Computed values

r²SCAN run on ZrRhCuSi₂ (I4̄m2), (100) slab, 5.6 Å thick film finished: density of states within about 0.2 eV of the Fermi level = 0.857 states/eV per atom